CsCuSe (space group Cmcm, No. 63), (100)-oriented surface, 8.2 Å film by DFT-HSE06 -> average nearest-neighbor distance ⟨dNN⟩ 2.647 angstrom, film thickness (nucleus to nucleus) 5.774 angstrom, minimum atomic pair distance r_min 2.279 angstrom